Simulation summary

ordered BeZn2Te0.5Se2.5 (Cm, No. 8) / r2SCAN meta-GGA / transverse speed of sound in a polycrystal 2.555 km/s / elastic Debye temperature 303.2 K
Sc3Ni3Li2ZnAl3 (Imm2, No. 44) / r2SCAN meta-GGA / transverse speed of sound in a polycrystal 3.514 km/s / elastic Debye temperature 477.3 K
ordered NbMo3.5W2.5 (Pm, No. 6) / PET-MAD-S 1.6 (machine-learned potential) / transverse speed of sound in a polycrystal 2.678 km/s / elastic Debye temperature 352.2 K
Ba6ScPbO2 (Fm-3m, No. 225) / N12 / transverse speed of sound in a polycrystal 1.758 km/s / elastic Debye temperature 181.3 K
Pt5Ni4 (I4/mmm, No. 139) / GGA-PBEsol / transverse speed of sound in a polycrystal 2.323 km/s / elastic Debye temperature 328.9 K
BaSr2Ag3O6 (C2/m, No. 12) / MACE-MPA-0 (machine-learned potential) / transverse speed of sound in a polycrystal 2.530 km/s / elastic Debye temperature 332.4 K
Hf5TaW2C8 (P2/m, No. 10) / MACE-MPA-0 (machine-learned potential) / transverse speed of sound in a polycrystal 3.918 km/s / elastic Debye temperature 569.5 K
Co4BC (Fdd2, No. 43) / MACE-MPA-0 (machine-learned potential) (remark: doubtful: it relaxed to a cell whose proportions differ from the given one's by over 8%) / transverse speed of sound in a polycrystal 2.628 km/s / elastic Debye temperature 419.8 K